{"compound": "gas-phase ligand exchange between RuCl₂(CO)₃ and Si₂H₆ to form RuHCl(CO)₃ and SiH₃SiH₂Cl", "method": "PBE0-D3(BJ)//ωB97X-D3(BJ)", "remark": "not checked against measurements", "activation enthalpy at 298 K (from separated reactants, singlet path) [kJ/mol]": -51.8}
{"compound": "gas-phase reaction Cr(Me-amd)3 + H2O → Cr(OH)(Me-amd)2 + HMe-amd", "system": "Me-amd: N,N'-dimethylacetamidinato", "method": "ωB97M-V//PBE0-D3(BJ)", "remark": "not checked against measurements; the saddle lies below the separated products; a lower saddle may have been missed; the barrier from the reactants' complex may be much higher", "activation enthalpy at 298 K (one step, from separated reactants) [kJ/mol]": 22.6, "Gibbs energy of activation at 298 K and 1 bar (one step, from separated reactants) [kJ/mol]": 79, "Gibbs energy of activation at 500 K and 1 bar (one step, from separated reactants) [kJ/mol]": 115, "Gibbs energy of activation at 700 K and 1 bar (one step, from separated reactants) [kJ/mol]": 150}
{"compound": "gas-phase reaction TiCp(OMe)3 + SiH4 → TiCpH(OMe)2 + SiH3(OMe)", "method": "r2SCAN-D4//PBE0-D3(BJ)", "remark": "not checked against measurements; the saddle lies below the separated products", "activation enthalpy at 298 K (one step, from separated reactants) [kJ/mol]": 44.5}
{"compound": "Cu(dmap)2 + H → Cu(CH₃N(CH₃)CHCH(CH₃)O)(dmap) + H₂ (abstraction, gas phase)", "system": "dmap: 1-dimethylamino-2-propoxide", "method": "ωB97M-V//ωB97X-D3(BJ)", "remark": "this method missed its lab check on activation energies", "activation enthalpy at 298 K (from separated reactants, singlet path) [kJ/mol]": 27.9}
{"compound": "gas-phase reaction ZnH(CF3) → Zn + CHF3", "method": "CCSD(T)//PBE0-D3(BJ)", "remark": "not checked against measurements", "activation enthalpy at 298 K (one step) [kJ/mol]": 314.0}
{"compound": "gas-phase reaction Si(NHtBu)4 → Si(NH2)(NHtBu)3 + Me2C=CH2", "method": "r2SCAN-D4//PBE0-D3(BJ)", "remark": "not checked against measurements", "activation enthalpy at 298 K (one step) [kJ/mol]": 267.7}
{"compound": "gas-phase reaction AlH(CH₃)₂ + HCOOH → Al(HCOO)(CH₃)₂ + H₂", "method": "ωB97M-V//ωB97X-D3(BJ)", "remark": "this method missed its lab check on activation energies; part of the path wasn't followed, so the barrier may be higher", "activation enthalpy at 298 K (from separated reactants, singlet path) [kJ/mol]": -106.6}
{"compound": "gas-phase reaction In(CH₃)₃ + HCl → In(CH₃)₂Cl + CH₄", "method": "r2SCAN-D4//ωB97X-D3(BJ)", "remark": "the same calculation in ωB97M-V missed its lab check on activation energies", "activation enthalpy at 298 K (from separated reactants, singlet path) [kJ/mol]": -11.7}
{"compound": "gas-phase reaction SnEt4 + HF → SnEt3F + C2H6", "method": "CCSD(T)//PBE0-D3(BJ)", "remark": "not checked against measurements; the barrier from the reactants' complex may be much higher", "activation enthalpy at 298 K (one step, from separated reactants) [kJ/mol]": 93.8}
{"compound": "gas-phase reaction Bi(NHtBu)3 → Bi(NH2)(NHtBu)2 + Me2C=CH2", "method": "ωB97M(2)//PBE0-D3(BJ)", "remark": "not checked against measurements", "activation enthalpy at 298 K (one step) [kJ/mol]": 271.1}
{"compound": "oxidative addition RhCl(CO)(g) + CH₃CH₂I(g) → Rh(C₂H₅)ClI(CO)(g)", "method": "r2SCAN-D4//ωB97X-D3(BJ)", "remark": "the same calculation in ωB97M-V missed its lab check on activation energies; backside and radical paths weren't searched", "activation enthalpy at 298 K (from separated reactants, triplet path) [kJ/mol]": -4.7}
{"compound": "the gas-phase oxidative addition PtCl2(CO)2 + H2 → PtH2Cl2(CO)2", "method": "CCSD(T)//ωB97X-D3(BJ)", "remark": "the same calculation in ωB97M-V missed its lab check on activation energies; its basis overbinds saddles with such heavy atoms, so the barrier is probably too low", "activation enthalpy at 298 K (from separated reactants, singlet path) [kJ/mol]": 128.7}
{"compound": "oxidative addition reaction [Rh(acac)] + CH₄ → [RhH(acac)(CH₃)] in the gas phase", "system": "acac: acetylacetonate", "method": "CCSD(T)//ωB97X-D3(BJ)", "remark": "the same calculation in ωB97M-V missed its lab check on activation energies; a ground state's spin is unsure; its basis overbinds saddles with such heavy atoms, so the barrier is probably too low", "activation enthalpy at 298 K (from separated reactants, singlet path) [kJ/mol]": -47.9}
{"compound": "protolysis reaction TiBr₄(g) + HN(CH₃)₂(g) → Ti(N(CH₃)₂)Br₃(g) + HBr(g)", "method": "r2SCAN-D4//ωB97X-D3(BJ)", "remark": "the same calculation in ωB97M-V missed its lab check on activation energies; the saddle lies below the separated products", "activation enthalpy at 298 K (from separated reactants, singlet path) [kJ/mol]": 27.0}
{"compound": "the gas-phase reaction HfCp2Cl2 + HF → HfCp2FCl + HCl", "method": "ωB97M-V//PBE0-D3(BJ)", "remark": "not checked against measurements; the barrier from the reactants' complex may be much higher", "activation enthalpy at 298 K (one step, from separated reactants) [kJ/mol]": 17.8, "Gibbs energy of activation at 298 K and 1 bar (one step, from separated reactants) [kJ/mol]": 64, "Gibbs energy of activation at 500 K and 1 bar (one step, from separated reactants) [kJ/mol]": 96, "Gibbs energy of activation at 700 K and 1 bar (one step, from separated reactants) [kJ/mol]": 128}
{"compound": "gas-phase reaction GaH2(OEt) → GaH3 + MeCHO", "method": "PBE0-D3(BJ)", "remark": "not checked against measurements; the saddle lies below the separated products", "activation enthalpy at 298 K (one step) [kJ/mol]": 117.9, "activation entropy at 298 K and 1 bar (one step) [J/(mol K)]": -8}
{"compound": "gas-phase reaction C6H5NH2 + Si(O)(OSiH3)2 → Si(OH)(OSiH3)2(NHC6H5)", "system": "second reactant: a molecular model of a silanone, which is an Si=O; surface modeled: silica", "method": "ωB97M-V//ωB97X-D3(BJ)", "remark": "not checked against measurements", "activation enthalpy at 298 K (from separated reactants, singlet path) [kJ/mol]": -89.9}
{"compound": "gas-phase reaction ZnBr2 + HF → ZnFBr + HBr", "method": "CCSD(T)//PBE0-D3(BJ)", "remark": "not checked against measurements; the saddle lies below the separated products; the barrier from the reactants' complex may be much higher", "activation enthalpy at 298 K (one step, from separated reactants) [kJ/mol]": 48.6}
{"compound": "the gas-phase insertion SiH(CH3)3 + SiH2 → CH3SiH2SiH(CH3)CH3", "method": "r2SCAN-D4//ωB97X-D3(BJ)", "remark": "the same calculation in ωB97M-V missed its lab check on activation energies", "activation enthalpy at 298 K (from separated reactants, singlet path) [kJ/mol]": 11.7}
{"compound": "the gas-phase reaction SbH2(OH) → SbH + H2O", "method": "CCSD(T)//PBE0-D3(BJ)", "remark": "not checked against measurements; the products need a change of spin", "activation enthalpy at 298 K (one step) [kJ/mol]": 199.6}
{"compound": "gas-phase silylation Al(CH3CH(CH3)O)(CH3)2 + SiH4 → Al(SiH3)(CH3)2 + CH3CH(CH3)OH", "method": "ωB97M-V//ωB97X-D3(BJ)", "remark": "not checked against measurements; the saddle lies below the separated products", "activation enthalpy at 298 K (from separated reactants, singlet path) [kJ/mol]": 123.2}
{"compound": "gas-phase reaction ZrCp(NMe2)3 + HF → ZrCpF(NMe2)2 + HNMe2", "method": "ωB97M(2)//PBE0-D3(BJ)", "remark": "not checked against measurements; the reactants first form a complex; the barrier from the reactants' complex may be much higher", "activation enthalpy at 298 K (one step, from separated reactants) [kJ/mol]": -52.9}
{"compound": "gas-phase reaction La(NEt2)3 + NH3 → La(NH2)(NEt2)2 + HNEt2", "method": "PBE0-D3(BJ)", "remark": "not checked against measurements; the saddle lies below the separated products; the reactants first form a complex; the barrier from the reactants' complex may be much higher", "activation enthalpy at 298 K (one step, from separated reactants) [kJ/mol]": -47.7, "activation entropy at 298 K and 1 bar (one step, from separated reactants) [J/(mol K)]": -153}
{"compound": "gas-phase abstraction Ni(EtCp)2 + H → Ni(cyclo[C(CH2CH2)CHCHCHCH])(EtCp) + H2", "method": "PBE0-D3(BJ)//ωB97X-D3(BJ)", "remark": "the same calculation in ωB97M-V missed its lab check on activation energies; spin-contaminated; part of the path wasn't followed, so the barrier may be higher", "activation enthalpy at 298 K (from separated reactants, doublet path) [kJ/mol]": 26.7}